DFT results

Ta3NiSi4 [Pm] was studied in DFT (PBEsol), where its mean distance between the nickel site and the 3 closest atoms equals 2.246 Å.